We ran r2SCAN meta-GGA on orthorhombic Cs2PtBrCl3 (space group Amm2) and found that its density ρ is 3.99 g/cc, its decomposition energy ΔE_d (compound minus competing phases) is 11 meV/atom and its E_coh is 3.30 eV atom⁻¹.